Calculated properties

Calculations on a neutral missing carbon atom (site 4 of 5) in C5Si3Sn2 in R3m, no. 160 (30-atom cell, from the pure elements) with PET-OMat-S (machine-learned potential) yield a formation enthalpy of 3.24 eV.
With PET-MAD-S 1.6 (machine-learned potential), we obtain for a neutral missing sulfur atom in PbS2Ta in P6_3/mmc, no. 194 (32-atom cell, from the pure elements) a formation enthalpy of 3.61 eV.
With SevenNet-0 (machine-learned potential), we obtain for a neutral interstitial oxygen atom in WC-type NNb (36-atom cell, Nb-rich) a formation enthalpy of 0.76 eV.
With LDA, we obtain for a neutral missing arsenic atom in As2Mo in I4/mmm, no. 139 (27-atom cell, As-rich) (remark: doubtful: it includes the strain energy of another functional's geometry) a formation enthalpy of -1.36 eV.
With PBEsol, we obtain for a neutral In vacancy (3-fold site) in In2NAs in R3m (52-atom cell, from the pure elements) (remark: doubtful) a formation enthalpy of 1.93 eV.
Calculations on a neutral Hg vacancy in Li4Na2HgPb in P4/mmm (32-atom cell, from the pure elements) with PET-OMat-S (machine-learned potential) yield a formation enthalpy of 1.39 eV.
With PET-OMat-S (machine-learned potential), we obtain for a neutral tin antisite on the germanium site in C3GeSi3Sn in P3m1, no. 156 (32-atom cell, from the pure elements) a formation enthalpy of 1.18 eV.
Calculations on a neutral missing nitrogen atom (site 3 of 3) in C2HfN3Zr4 in Cm, no. 8 (30-atom cell, from the pure elements) with PBE yield a formation enthalpy of 3.00 eV.
Calculations on a neutral Sn-on-Mg antisite in a sheet of Mg2SnBr6 (27-atom cell, from the pure elements) with PBEsol (remark: doubtful: it includes the strain energy of another functional's geometry) yield a formation enthalpy of 2.28 eV.
Calculations on a neutral interstitial hydrogen atom in CNTi3W in Imm2, no. 44 (30-atom cell, from the pure elements) with PET-OMat-S (machine-learned potential) yield a formation enthalpy of -0.52 eV.
With PBE, we obtain for a neutral germanium interstitial in Ba5Ge3 in P4/ncc, no. 130 (32-atom cell, Ba-rich) (remark: doubtful: it includes the strain energy of another functional's geometry) a formation enthalpy of 1.71 eV.
With SevenNet-l3i5 (machine-learned potential), we obtain for a neutral Sn-on-Si antisite in SnSiO4 in P-421m (24-atom cell, from the pure elements) a formation enthalpy of 3.36 eV.
Calculations on a neutral W vacancy (next to 1 Mo and 7 W) in W6Mo in C2/m (28-atom cell, W-rich) with PET-MAD-S 1.6 (machine-learned potential) yield a formation enthalpy of 3.25 eV.
Calculations on a neutral germanium antisite on the nickel site (next to 4 Ge, 4 Pt and 2 Si) in Ge3Ni2Pt2Si in Pm, no. 6 (32-atom cell, from the pure elements) with PBEsol yield a formation enthalpy of 2.36 eV.
With PBEsol+D3(BJ), we obtain for a neutral Se-on-Sb antisite (next to 3 Se and 3 Te) in a sheet of BiSb3Se3Te3 (20-atom cell, from the pure elements) (remark: doubtful: it includes the strain energy of another functional's geometry) a formation enthalpy of 1.39 eV.
Calculations on a neutral missing iridium atom (site 1 of 2) in Ir3Pa in P4/mmm, no. 123 (under +2.4% of biaxial strain in the (001) plane, 32-atom cell, Ir-rich) with MACE-MPA-0 (machine-learned potential) yield a formation enthalpy of 2.04 eV.
With PBE, we obtain for a neutral carbon interstitial in CGe3 in P2/m, no. 10 (32-atom cell, Ge-rich) a formation enthalpy of -1.09 eV.
With r2SCAN, we obtain for a neutral missing aluminum atom (site 1 of 2) in Al6LaY in P-6m2, no. 187 (48-atom cell, from the pure elements) a formation enthalpy of 1.66 eV.
Calculations on a neutral ruthenium antisite on the rhodium site in RhRu3 in P-6m2, no. 187 (36-atom cell, Ru-rich) with r²SCAN+SOC (remark: doubtful: it includes the strain energy of another functional's geometry) yield a formation enthalpy of -0.05 eV.
Calculations on a neutral missing magnesium atom (site 2 of 2) in Al3GaMg2O8 in P1, no. 1 (28-atom cell, from the pure elements) with r²SCAN+D4 (remark: doubtful: it includes the strain energy of another functional's geometry) yield a formation enthalpy of 9.01 eV.
With PBEsol, we obtain for a neutral Ag interstitial in AgCu7O4 in P2/m (24-atom cell, from the pure elements) a formation enthalpy of 1.63 eV.
With MACE-MPA-0+D3(BJ) (machine-learned potential), we obtain for a neutral missing nitrogen atom (next to 3 Ge and 1 Sn) in Ge4N8SiSn in R3m, no. 160 (28-atom cell, from the pure elements) a formation enthalpy of 1.89 eV.
With PBEsol, we obtain for a neutral gallium antisite on the lutetium site in AuCu3-type Ga3Lu (32-atom cell, Ga-rich) a formation enthalpy of 0.74 eV.
Calculations on a neutral B-on-P antisite (site 2 of 2) in BP in P-6m2 (36-atom cell, P-rich) with LDA (remark: doubtful: it includes the strain energy of another functional's geometry) yield a formation enthalpy of 2.17 eV.